DFT results

## splitting of Al(CH₃)₃Cl* into co-products Al(CH₃)₂Cl* and CH₃* on the (0001) face of ruthenium
r²SCAN+rVV10//rev-vdW-DF2 results
remark: the same calculation in rev-vdW-DF2 missed its lab check; a bond is so stretched that an adsorbate may be little more than its pieces; the path may not begin at the reactant's pose; only an estimate, as no saddle converged; further bonds break past the saddle
activation energy from the adsorbed reactant: 1.43 eV

## reaction Mo(N(CH3)2)4* → Mo(CH3NCH2)(N(CH3)2)3* + H* on Mo(110) precovered with 4.6 H per nm², simulation cell of 1.75 nm² in the surface plane
rev-vdW-DF2 results
remark: this method missed its lab check on clean surfaces' barriers
activation energy from the adsorbed reactant: 0.34 eV
transition-state energy referenced to the vapour-phase reactant: -3.47 eV
ΔE_a,app (covered − clean), with gas-phase reference states: 0.15 eV